Computed values

[r²SCAN] AlYN2 (P3m1, trigonal): conduction-band effective mass = 0.27 m_e
[SevenNet-0 (machine-learned potential)] BiNa6SbO8 (P2, monoclinic), biaxially strained by -4.5% in the (100) plane, cell otherwise fixed: strain energy per atom = 27.52 meV per atom, mean in-plane stress σ_∥ (positive = tensile) = -8.277 GPa
[revPBE] Cu2NiCo2Ru3 (C222, orthorhombic): near-Fermi-level density of states (DOS, window half-width ≈ 0.2 eV) = 1.350 states/eV per atom, spin polarisation of the electronic states near the Fermi level = -19.09 %, max. atomic spin moment m_s = 1.137 μB
[GGA-PBEsol] rutile NbO2: near-Fermi-level density of states (DOS, window half-width ≈ 0.2 eV) = 0.490 states/eV per atom
[GGA-PBE] HgZnSeTe (R3m, rhombohedral): mean atomic volume = 30.2 Å³ per atom
[SevenNet-0 (machine-learned potential)] Ge9Si (R3m): Hill shear modulus = 15.90 GPa, E_VRH = 43.07 GPa, elastic tensor component C11 = 71.36 GPa, elastic tensor component C12 = 38.97 GPa, elastic tensor component C13 = 38.52 GPa, elastic tensor component C33 = 69.07 GPa
[PET-MAD-S 1.6 (machine-learned potential)] Mo3NbN4 (C2/m, monoclinic), (010)-plane biaxial strain: -0.5%: strain energy per atom = 0.835 meV per atom, mean in-plane stress σ_∥ (positive = tensile) = -2.628 GPa
[r²SCAN] PdNi (R-3m, rhombohedral): near-Fermi-level density of states (DOS, window half-width ≈ 0.2 eV) = 0.569 states/eV per atom, average electron speed at the Fermi level = 4.981 10⁵ m/s, spin polarisation of the electronic states near the Fermi level = -49.52 %, max. atomic spin moment m_s = 0.995 μB
[PET-MAD-S 1.6 (machine-learned potential)] SnGe (F-43m): mean atomic volume = 29.1 Å³ per atom
[r²SCAN] CdZn2S2Se (I-4m2), +2% uniaxial strain along [100]: calculated band gap = 1.82 eV
[PET-OMat-S (machine-learned potential)] CuIr2 (P4/mmm, tetragonal): mean atomic volume = 15.5 Å³ per atom
[GGA-PBEsol] Fe5Ti3 (Im-3m, cubic): net spin moment = 0.54 μB per atom
[GGA-PBEsol] TaVGe2Si2 (C2, monoclinic): density = 8.354 g/cm3, average nearest-neighbour interatomic distance = 2.544 Å, lattice parameter a = 4.744 Å, length of lattice vector b = 8.408 Å, c lattice constant = 4.922 Å, conventional-cell β = 118.7 °
[GGA-PBE] Bi2Cd (P6/mmm, hexagonal): incompressibility = 44 GPa
[r²SCAN] Au3PdCu4Sn4 (Amm2) (remark: doubtful: it includes the strain energy of another functional's geometry): ΔH_f = -0.12 eV per atom
[PBE+D3(BJ)] ordered Mg0.5Zn0.5O (Pmn2_1, orthorhombic), +3% axial strain in the [010] direction: conduction-band effective mass = 0.28 m_e
[PET-MAD-S 1.6 (machine-learned potential)] Cu6TeSe5 (P3m1, trigonal): ΔH_f = -0.17 eV per atom
[TPSS] rocksalt NaH, +1.2% axial strain in the [001] direction (remark: doubtful): directionally averaged hole effective mass (harmonic mean) = 1.521 m_e
[MACE-MPA-0 (machine-learned potential)] HfGeO4 (Cmmm, orthorhombic): Hill shear modulus = 104.3 GPa, E_VRH = 265.4 GPa, Poisson's ratio (Voigt–Reuss–Hill average) = 0.273, longitudinal wave speed c_L in a polycrystal = 6.545 km/s, polycrystalline transverse sound velocity = 3.658 km/s, Debye temperature from elastic constants = 542.0 K
[GGA-PBEsol] Ti2Zr3HfN6 (Cm, monoclinic): mean atomic volume = 11.0 Å³ per atom
[MACE-MPA-0 (machine-learned potential)] Ba2SrZr3O9 (Cmmm): lowest zone-center optical phonon frequency (negative if imaginary) = -65.89 cm-1
[GGA-PBEsol] Al3Ta2Sc2 (P6/mmm, hexagonal), (0001)-plane biaxial strain: -0.5%: near-Fermi-level density of states (DOS, window half-width ≈ 0.2 eV) = 0.582 states/eV per atom, strain energy per atom = 0.917 meV per atom, mean in-plane stress σ_∥ (positive = tensile) = -1.459 GPa
[GGA-PBEsol] Sc2YBN4 (I4/mmm, tetragonal): lowest zone-center optical phonon frequency (negative if imaginary) = -509.1 cm-1
[PBE+rVV10L] ordered Ge0.25Sn0.75O (P4mm, tetragonal) (remark: doubtful: it includes the strain energy of another functional's geometry): ΔH_f = -1.32 eV per atom